Calculations on Sb substituting for W at a ⟨100⟩ edge dislocation in W (Im-3m, #229) (b = ⟨100⟩, line direction ⟨011⟩, slip plane (011), defect spacing of 8.9 Å along the line) with GGA-PBEsol yield a distance between Sb and its closest neighboring atom at the core of 2.64 Å, a Löwdin atomic charge of Sb at the dislocation core of -0.03 e, a distance of the lowest-energy site from the dislocation core centre of 1.5 Å and a percentage excess in Voronoi volume at its preferred site in the pristine core of 24.5 %.
With r2SCAN meta-GGA, we obtain for an extra Sb atom in amorphous La2O3 (charge +5, mean over cells' lowest sites) (remark: this method missed its lab check; a learned potential made the glass; charge or spin leaves the guest in some cells; an electronic state is unsure) a minimum interatomic distance to Sb of 1.97 Å.